Calculated properties

Q: What does DFT (PBE) give for ordered Na0.25Li0.75H2OCl (C2/m)?
A: The average bond length from Li to its 2 closest atoms is 2.051 Å and the average bond length from Na to its 2 closest atoms is 2.400 Å.